{"compound": "ordered MgGa0.5AlIn0.5O4", "space_group": "Cm", "method": "BEEF-vdW", "median energy of optical excitations [eV]": 10.50}
{"compound": "ordered Ti0.5Zr0.5S2", "space_group": "C2/c", "method": "HSE06+D3", "median energy of optical excitations [eV]": 4.613}
{"compound": "ordered Ag2Si0.5Ge0.5S3", "space_group": "Cm", "method": "GW (G0W0@HSE06)", "median energy of optical excitations [eV]": 6.941}
{"compound": "tetragonal YNbO4", "space_group": "I41/a", "method": "GGA-PBEsol", "median energy of optical excitations [eV]": 7.878}
{"compound": "Al3Ga5C6", "space_group": "Pm", "method": "r²SCAN0", "median energy of optical excitations [eV]": 7.233}
{"compound": "ordered Mg1.5Zn1.5BN3", "space_group": "I4mm", "method": "r²SCAN", "median energy of optical excitations [eV]": 6.673, "formation energy referenced to the P4/mmm phases of Mg3BN3 and Zn3BN3 [meV per atom]": -22.58}
{"compound": "InTaO4", "space_group": "I41md", "system": "neutral O vacancy (next to 1 In and 2 Ta), 24-atom cell", "method": "r²SCAN", "median energy of optical excitations [eV]": 6.697}
{"compound": "monoclinic digallium trisulfide", "method": "HSE", "median energy of optical excitations [eV]": 7.409}